formula & system & theory & remark & result \\
\hline
cleavage of the In–N bond by aqueous OH⁻ in the In(NH2)2(NH3)-NHIn(NH2)2(NH3) cluster model of InN & 3 additional explicit water molecules, 1 M etchant, hydrolysis & PBE0-D3(BJ)/SMD//B3LYP-D4 & this method missed its lab check; includes the metal's uptake of water; the metal may hold too few waters; forms with a further bridge, which can be much lower, were left out & relative Gibbs energy of the pre-reactive complex (25 °C, separated reactants as zero) -87.7 kJ mol⁻¹; ΔG‡ (In–N cleavage, 25 °C, vs. separated reactants) -46.8 kJ mol⁻¹; ΔG(separated reactants → product complex) at 25 °C -78.7 kJ mol⁻¹ \\
rutile-phase GeO2 (space group P42/mnm) with 6.25% of the Ge atoms replaced by Ta (2.2×10²¹ cm⁻³) & periodically repeated neutral dopants, lattice constants fixed at the undoped r2SCAN values, no SOC & HSE06 on r²SCAN geometries & this method missed its lab check; other states lie between the host-like edges & theoretical doped-minus-undoped band gap difference using the host-like band edges 0.305 eV \\